{"formula": "β-Si₃N₄(0001) with mixed OH/NH termination (6.0 and 6.0 groups per nm², respectively)", "case": "bis(tert-butylimido)bis(dimethylamido)molybdenum adsorbed, 1.50 nm² surface unit cell", "xc": "transition-state theory on r2SCAN+rVV10", "remark": "not checked against measurements; the slab has a lower form", "activation energy for molecular desorption from the Arrhenius equation at 250 °C [eV]": 1.03, "log10(A_des / s⁻¹) for molecular desorption at 250 °C": 20.3, "150 °C rate constant for desorption as the intact molecule, as log10(k/s⁻¹)": 8.0, "250 °C rate constant for desorption as the intact molecule, as log10(k/s⁻¹)": 10.4, "350 °C rate constant for desorption as the intact molecule, as log10(k/s⁻¹)": 12.0, "450 °C rate constant for desorption as the intact molecule, as log10(k/s⁻¹)": 13.1}